r²SCAN on a learned potential's paths predicts that Y vacancy hopping in Y5Si3 in P63/mcm (path: the easiest) has a migration barrier of 1.09 eV.
HSE06 gives V migration by the interstitial mechanism in InP (zinc-blende, charge +3, unpaired electrons: 2) (remark: The program warned of excitonic_instability at the lowest form or on the highest hop, so an electronic state may not be the lowest) a migration barrier (in all three dimensions) of 1.27 eV.
r²SCAN on a learned potential's paths predicts that S vacancy hopping in indium(II) sulfide in Pnnm (ion charge: -2, path: the easiest) has a migration barrier of 0.62 eV.
CCSD(T) embedded in RPA+ predicts that O vacancy hopping in rutile titania (charge state +2) (remark: not checked against measurements) has a migration barrier (one hop, over the second shortest distance, 2.78 Å) of 1.28 eV.
RPA+ on r²SCAN's orbitals gives Si migration by the vacancy mechanism in SnO2 (rutile, on Sn's site, paired with a vacancy of Sn, charge -4) (remark: this method missed its lab check) a migration barrier (along [0 0 1]) of 2.18 eV.
r²SCAN gives the Zr–vacancy pair moving on the Ru sublattice in hcp ruthenium metal a migration barrier (in all three dimensions) of 2.58 eV, a top of the highest hop in which the guest moves of 0.43 eV, an activation energy of diffusion of 4.98 eV, a vacancy formation energy of 2.89 eV and a solute-vacancy binding energy (positive if they attract) of 0.49 eV.
HSE06 on a learned potential's paths gives Bi vacancy hopping in bismuth oxytelluride in I4/mmm (ion charge: 3, path: the easiest) a migration barrier of 2.30 eV.
r²SCAN gives Zr migration by the vacancy mechanism in HfO2 in P21/c (monoclinic, on Hf's site, paired with a vacancy of Hf, charge -4) a migration barrier (along [0 0 1]) of 3.15 eV, a top of the highest hop in which the guest moves of 2.05 eV, a upper bound on the migration barrier (within the (1 0 0) plane) of 3.21 eV and a upper bound on the migration barrier (in all three dimensions) of 3.90 eV.
r²SCAN predicts that Sb migration by the interstitial mechanism in BeO in P63mc (wurtzite, charge -1) has a migration barrier (within the (0 0 1) plane) of 1.21 eV and a upper bound on the migration barrier (in all three dimensions) of 1.33 eV.
r²SCAN predicts that migration of the Na interstitial in hexagonal lanthanum(III) oxide (charge state +1) (remark: this method missed its lab check) has a migration barrier (within the (0 0 1) plane) of 1.58 eV.
CCSD(T) embedded in RPA+ gives As migration by the vacancy mechanism in C (diamond-cubic, on C's site, paired with a vacancy of C, charge -1) (remark: r2SCAN's barrier changed by -0.77 eV from the smaller supercell to the larger, so it may not be converged in the cell's size; r2SCAN's value in the smaller cell, where this and the later corrections are taken, differs from the larger cell's by 0.47 eV; HSE06's own value at that k-point differs by 0.67 eV from that with the cell's usual sampling, so the defect's levels disperse or its state differs; The program warned of gap_may_close; this method missed its lab check) a migration barrier (in all three dimensions) of 8.60 eV.
r²SCAN gives Zn migration by the interstitial mechanism in AlN in P63mc (wurtzite, charge +2) a migration barrier (within the (0 0 1) plane) of 0.79 eV and a upper bound on the migration barrier (in all three dimensions) of 1.51 eV.
HSE06 predicts that the Al–vacancy pair moving on the Zn sublattice in zinc-blende ZnS (charge state -1) (remark: this method missed its lab check) has a migration barrier (in all three dimensions) of 1.51 eV.
r²SCAN on a learned potential's paths predicts that O vacancy hopping in hafnium zirconate in P-1 (ion charge: -2, path: the easiest) has a migration barrier of 0.91 eV.
HSE06 gives Fe migration by the interstitial mechanism in LiTaO3 in R3c (rhombohedral, charge +3, unpaired electrons: 5) (remark: If the spin changes on the way, to 3 unpaired electrons, the barrier in r2SCAN could be as low as 2.51 eV) a migration barrier (in all three dimensions) of 2.69 eV.
HSE06 predicts that H migration by the interstitial mechanism in BN (hexagonal, charge -1) (remark: this method missed its lab check) has a migration barrier (within the (0 0 1) plane) of 0.39 eV.
r²SCAN on a learned potential's paths predicts that migration of the Cu interstitial in Cu4SnP10 in R3m (ion charge: 1, path: the easiest) has a migration barrier of 0.88 eV.
CCSD(T) embedded in RPA+ gives Cl migration by the vacancy mechanism in Al2O3 (θ-phase, on O's site, paired with a vacancy of O, charge +1) (remark: At the highest saddle the closed shell isn't the lowest electronic state; The program warned of gap_may_close; A doubles amplitude reaches 0.18, so one determinant may be a poor start; this method missed its lab check) a migration barrier (along [0 1 0]) of 4.74 eV.
HSE06 predicts that migration of the Ar interstitial in α-quartz silicon dioxide (charge state 0) has a migration barrier (along [0 0 1]) of 0.14 eV.
r²SCAN on a learned potential's paths predicts that O migration by the vacancy mechanism in Ti3RuO8 in Immm (path: the easiest) has a migration barrier of 1.06 eV.
HSE06 gives the Be–vacancy pair moving on the B sublattice in zinc-blende boron monoarsenide (charge state -4) (remark: The guest and the vacancy have formal charges of one sign, so they may repel, and be kept together only by the definition; In r2SCAN a form with the empty site further from the guest, or the host further rearranged, lies up to 0.3 eV below the lowest compact form; The r2SCAN search in 216 sites also met a path whose top is at only about 3.1 eV) a migration barrier (in all three dimensions) of 3.68 eV and a top of the highest hop in which the guest moves of 1.91 eV.
r²SCAN predicts that the F–vacancy pair moving on the O sublattice in zircon-type hafnium orthosilicate (charge state +3) (remark: The guest and the vacancy have formal charges of one sign, so they may repel, and be kept together only by the definition; The r2SCAN search in 324 sites also met a path whose top is at only about 1.7 eV) has a migration barrier (in all three dimensions) of 2.44 eV and a top of the highest hop in which the guest moves of 2.42 eV.
HSE06 predicts that migration of the Fe interstitial in β-trisilicon tetranitride (charge state 0, unpaired electrons: 2) (remark: this method missed its lab check) has a migration barrier (along [0 0 1]) of 0.40 eV.
RPA+ on r²SCAN's orbitals predicts that the Te–vacancy pair moving on the Si sublattice in diamond-cubic elemental silicon (charge state 0, unpaired electrons: 2) (remark: If the spin changes on the way, to 0 unpaired electrons, the barrier in r2SCAN could be as low as 1.95 eV; If the spin changes on the way, to 0 unpaired electrons, the barrier in HSE06 could be as low as 1.97 eV; The program warned of lost_moment; this method missed its lab check) has a migration barrier (in all three dimensions) of 2.03 eV.